Calculated properties

Within r²SCAN with semicore states, a Zn atom (bonded to 4 O at 1.90 to 2.03 Å) in amorphous gallium-zinc oxide (1:5 Ga:Zn) (pristine, quenched model 5) (remark: such values missed their lab check; a learned potential made the glass; the sign means little, as η is near 1) is found to have a quadrupole coupling C_Q of ⁶⁷Zn of -17.4 MHz.
A Zn atom (bonded to 4 O; 3.13 Å from the defect) at an O vacancy holding one H (charge +1; as H on metal; the missing O was bonded to 2 Ga and 1 Zn; nearest metals Ga at 1.8 Å, Ga at 1.8 Å, Zn at 2.6 Å, Zn at 3.2 Å and Ga at 3.4 Å) in amorphous In-Ga-Zn oxide (In:Ga:Zn = 1:3:6) was studied in LAK on r²SCAN geometries (remark: such values missed their lab check; a learned potential made the glass), where its quadrupole coupling C_Q of ⁶⁷Zn equals -27.7 MHz.